Q: What does HSE03 give for an isolated sheet of Tl2O [R-3m] (2-layer stack)?
A: The calculated electronic band gap is 1.21 eV.

Q: What does PBEsol+D3(BJ) give for SnGeS2Se2 [C2]?
A: The calculated electronic band gap is 1.53 eV.

Q: What does DFT (PBEsol) give for GaAl2As3 [I-4m2]?
A: The calculated electronic band gap is 1.22 eV.

Task: estimate the PW91 result for CdHg2Zn2Te5 [Imm2].
Answer: calculated electronic band gap 0.17 eV